First-principles data

BiP$_2$O$_6$F (P$\bar{1}$)
functional: r2SCAN+rVV10
density ρ: 4.63 g cm⁻³
ΔE vs. competing phases: 37 meV/atom
cohesive energy: 4.99 eV/atom